| compound | symmetry | case | functional | result |
|---|---|---|---|---|
| monoclinic UZn2P2O10 | C2/m, #12 | - | DFT (r2SCAN) | polycrystalline transverse sound velocity 2.745 km/s; Debye temperature (elastic) 391.2 K |
| hexagonal V4AuAlB2 | P-6m2, #187 | on the lattice of V4AuAlC2 | hybrid DFT (HSE06) | theoretical bandgap 0.00 eV |
| cubic CrS2 | Fd-3m, #227 | - | DFT (LDA) | mean density of states in a window of roughly ±0.4 eV centred on E_F 0.760 states/eV per atom; spin polarisation near the Fermi level 73.58 %; largest atomic spin magnetic moment 2.066 μB |
| cubic Li3GaN2 | Ia-3, #206 | - | DFT (PBEsol) | conduction-band effective mass 0.34 m_0 |